Calculated properties

formula, space group, theory, volume per atom [Å3/atom]
WKCsO2F4, Cm, SCAN+rVV10, 17.0
SnTiSr2O6, I4/m, vdW-DF3-opt2, 12.7